DFT results

## Hf-Pd-Au compound Hf2Pd2Au (Cmcm, No. 63), (001) surface plane, 9.7 Å slab
HSE03 results
vacuum work function: 4.18 eV

## Pt-Ag-Ga compound Pt2AgGa2 (P4/mbm, No. 127), (100) surface plane, 3.7 Å slab
DFT-r2SCAN results
vacuum work function: 4.84 eV

## Pd2GeSi(110) (P4mm, No. 99), 14.5 Å slab
DFT-PBEsol results
remark: doubtful
vacuum work function: 4.74 eV

## AlB2PAs2(100) (Imm2, No. 44), 5.3 Å slab
DFT (LDA) results
vacuum work function: 5.42 eV

## Zr-Ti-Ag compound ZrTiAg (P4/nmm, No. 129), (001) surface plane, 9.3 Å slab
DFT-r2SCAN results
vacuum work function: 4.19 eV

## Ca6Mg2N (Fm-3m), (111) surface, 11.8 Å film
DFT-r2SCAN results
vacuum work function: 3.38 eV

## ScVSb, (001) film, about 13 Å thick (on the ordered crystal's own axes), with Y for the outermost Sc
AM05 results
vacuum work function: 2.99 eV

## Pt7Ag4 (C2/m), (001) surface, 6.7 Å film
DFT-r2SCAN results
vacuum work function: 5.50 eV

## Ti3B4 (titanium boride) (Immm, No. 71), (010) surface plane, 8.1 Å slab
DFT-r2SCAN results
vacuum work function: 4.33 eV

## Mo3InS3 (molybdenum indium sulfide) (P6_3/m, No. 176), (0001) surface plane, 6.6 Å slab
DFT-PBEsol results
vacuum work function: 4.31 eV

## Sr-Zn-Ga compound Sr2ZnGa2 (C2/m, No. 12), (010) surface plane, 9.4 Å slab
DFT-PBEsol results
vacuum work function: 3.16 eV

## Co-Ni-Cu-Al compound CoNiCu3Al5 (P4mm, No. 99), (110) surface plane, 4.1 Å slab
DFT (LDA) results
vacuum work function: 4.84 eV

## Ir-Rh-Al compound Ir3RhAl4 (I4/mmm, No. 139), (100) surface plane, 10.6 Å slab
optB88-vdW results
vacuum work function: 5.30 eV

## Y5Ru4Ni (P4/mmm), (101) surface, 9.9 Å film
DFT (LDA) results
vacuum work function: 3.00 eV

## MgCd2Cl6 (magnesium cadmium chloride), neutral Vac_Cl center (next to 1 Cd and 2 Mg) in a sheet, 27 atoms per supercell
PBEsol+D3 results
remark: doubtful
vacuum work function: 4.83 eV

## Mg-Ti compound MgTi5 (P-6m2, No. 187), (11-20) surface plane, 4.4 Å slab
r2SCAN+rVV10 results
vacuum work function: 3.37 eV

## SnHgS2 (P-1), (010) surface, 10.4 Å film
r2SCAN-L results
vacuum work function: 5.13 eV

## Co3Ni2O8 (cobalt nickel oxide) (C2/m, No. 12), (100) surface plane, 13.3 Å slab
DFT-r2SCAN results
vacuum work function: 5.62 eV

## Y-Pd-Al compound Y3Pd2Al (P4/mmm, No. 123), (110) surface plane, 9.8 Å slab
DFT-PBEsol results
vacuum work function: 3.33 eV

## Y2SiSe (R-3m), (11-20) surface, 6.1 Å film
r2SCAN+rVV10 results
vacuum work function: 3.71 eV

## SrIrGe3 (I4mm), (100) surface, 11.1 Å film
DFT-HSE06 results
vacuum work function: 3.95 eV

## Sc5Sb4S(110) (I4/mmm, No. 139), 8.6 Å slab
r2SCAN+SOC results
vacuum work function: 3.92 eV

## PdAuAl4 (P4/mmm), (101) surface, 10.3 Å film
optB88-vdW results
vacuum work function: 4.28 eV

## ScPt2Si2 (scandium platinum silicide) (P4/nmm, No. 129), (100) surface plane, 11.6 Å slab
MS0 results
vacuum work function: 4.45 eV

## Ca-Pd-Sn compound CaPd2Sn (Pmmn, No. 59), (010) surface plane, 10.2 Å slab
r2SCAN+D3(BJ) results
vacuum work function: 3.92 eV

## Zr3O (zirconium oxide) (R-3c, No. 167), (10-10) surface plane, 6.5 Å slab
optPBE-vdW results
vacuum work function: 3.31 eV

## Zr2FeIn, (110) film, about 9 Å thick (on the ordered crystal's own axes)
DFT-HSE06 results
remark: doubtful
vacuum work function: 4.01 eV

## AuAg4Sn, (010) film, about 9 Å thick (on the ordered crystal's own axes)
DFT-r2SCAN results
vacuum work function: 4.34 eV

## Cu-Sn compound Cu2Sn3 (P6_3/mmc, No. 194), (0001) surface plane, 6.3 Å slab
DFT-r2SCAN results
vacuum work function: 4.15 eV

## Sr-Pd-Cu compound Sr3PdCu, (010) thin film, ≈8-Å-thick layer with the outermost Sr substituted by Ba, indices in the ordered crystal's lattice basis
DFT-HSE06 results
remark: doubtful: this k-mesh is coarse for a metal
vacuum work function: 2.30 eV

## ThC, (001) film, about 8 Å thick, with Nb for the outermost Th
PBEsol+SOC results
vacuum work function: 4.31 eV

## Ta-Cu-Zn compound TaCuZn2, (110) thin film, approximately 8 Å thick
WC results
vacuum work function: 3.92 eV